Computed values

crystal	symmetry	system	functional	remark	result
HfNi6Sn	#123	-	AM05	doubtful: the average over energy may be far from the value at the Fermi level itself, and can even change the other way	density of states within about 0.4 eV of the Fermi energy 0.561 states/eV per atom
YSc2Al	P4mm	Sn substituting for Al, 1 in 8	HSE03	-	density of states within about 0.4 eV of the Fermi energy 0.999 states/eV per atom
YZr5N6	#12	neutral Zr vacancy (V_Zr) (site 2 of 3), cell size N_atoms = 36	WC	-	density of states within about 0.4 eV of the Fermi energy 0.256 states/eV per atom
Nb2WTiC4	#160	neutral Ti antisite on the W site (Ti_W), cell size N_atoms = 32	PBEsol	-	density of states within about 0.4 eV of the Fermi energy 0.328 states/eV per atom
WSi2	#63	-	WC	-	density of states within about 0.4 eV of the Fermi energy 0.361 states/eV per atom
ScInTe2	#160	Te-site Sb (Sb_Te) (site 1 of 2), 1/14 substitution	r2SCAN+SOC	-	density of states within about 0.4 eV of the Fermi energy 0.124 states/eV per atom
Ag2MnAlS4	#82	neutral Ag vacancy (V_Ag) (site 2 of 2), cell size N_atoms = 32	r2SCAN+rVV10	doubtful: the average over energy may be far from the value at the Fermi level itself, and can even change the other way	density of states within about 0.4 eV of the Fermi energy 0.366 states/eV per atom
Ag2GaSnSe4	#82	-	r2SCAN	-	density of states within about 0.4 eV of the Fermi energy 0.309 states/eV per atom
Sc3TiPd4	#69	-	MS-PBEl	-	density of states within about 0.4 eV of the Fermi energy 0.807 states/eV per atom
RhIr2Te6	#12	Te-site Bi (Bi_Te) (next to 3 Ir), 4.17% Bi doping	r2SCAN+SOC	-	density of states within about 0.4 eV of the Fermi energy 0.294 states/eV per atom
Sn2Pt3S2Se8	#156	neutral Se self-interstitial (Se_i), cell size N_atoms = 45	HSE06+D3(BJ)	doubtful: the average over energy may be far from the value at the Fermi level itself, and can even change the other way	density of states within about 0.4 eV of the Fermi energy 0.065 states/eV per atom
C54 TiSi2	Fddd	-	HSE06	-	density of states within about 0.4 eV of the Fermi energy 0.290 states/eV per atom
Y6Zn5Sn	#71	-	HISS	-	density of states within about 0.4 eV of the Fermi energy 0.506 states/eV per atom
Mn3Co7Pt2	#6	-	HSE06	doubtful: it relaxed to a cell whose proportions differ from the given one's by over 8%	density of states within about 0.4 eV of the Fermi energy 0.214 states/eV per atom; spin polarization P close to the Fermi level -2.56 %; maximum atom-resolved spin moment 4.171 Bohr magnetons
orthorhombic Cu2GeSe3	#44	-	vdW-DF2	-	density of states within about 0.4 eV of the Fermi energy 0.207 states/eV per atom
MgHfFe4	#216	-	PBEsol	-	density of states within about 0.4 eV of the Fermi energy 0.854 states/eV per atom; spin polarization P close to the Fermi level 1.62 %; maximum atom-resolved spin moment 1.555 Bohr magnetons
TiTaNbRh	#99	-	PBEsol	-	density of states within about 0.4 eV of the Fermi energy 0.802 states/eV per atom
TaWMo2Se8	#44	Mo-site Ga (Ga_Mo), 1/4 substitution	HISS	doubtful: the cells may differ in a second way, such as a distortion that only some of them made, so their differences needn't come from the stated change	density of states within about 0.4 eV of the Fermi energy 0.250 states/eV per atom
MoAl12	#204	neutral Al antisite on the Mo site (Al_Mo), cell size N_atoms = 52	r2SCAN+SOC	-	density of states within about 0.4 eV of the Fermi energy 0.292 states/eV per atom
Sr2Au6AgZn	#12	neutral Zn self-interstitial (Zn_i), cell size N_atoms = 30	HSE06	-	density of states within about 0.4 eV of the Fermi energy 0.290 states/eV per atom
Ti4C2AsP	#187	-	optPBE-vdW	-	density of states within about 0.4 eV of the Fermi energy 0.545 states/eV per atom
CaIrO3	Cmcm	Al substituting for Ir, 1 in 6	HSE12s	-	density of states within about 0.4 eV of the Fermi energy 0.184 states/eV per atom
ZrPt2Se4Te2	#156	neutral Zr vacancy (V_Zr), cell size N_atoms = 36	r2SCAN+D3(BJ)+SOC	-	density of states within about 0.4 eV of the Fermi energy 0.210 states/eV per atom
TaPt2	Immm	-	r2SCAN+SOC	-	density of states within about 0.4 eV of the Fermi energy 0.505 states/eV per atom